Computed values

PBE0-D3(BJ)/SMD//B3LYP-D4 with no outer waters and a literature proton hydration energy run on acid–base equilibrium [WO(OH)2(H2O)3]²⁺ ⇌ H⁺ + [WO2(OH)(H2O)3]⁺ in aqueous medium (remark: the same calculation in ωB97M-V/SMD missed its lab check; the method's mean absolute error on like measurements is 4.1 log units) finished: acid dissociation exponent at 25 °C = -12.1
r2SCAN-D4/SMD//B3LYP-D4 with no outer waters and a literature proton hydration energy run on acid–base equilibrium [Ga(C5H7O2)(H2O)4]²⁺ ⇌ H⁺ + [Ga(C5H7O2)(OH)(H2O)3]⁺ in aqueous medium, ligand, in any protonation state: acetylacetonate (remark: the same calculation in ωB97M-V/SMD missed its lab check; the method's mean absolute error on like measurements is 4.0 log units) finished: acid dissociation exponent at 25 °C = -0.3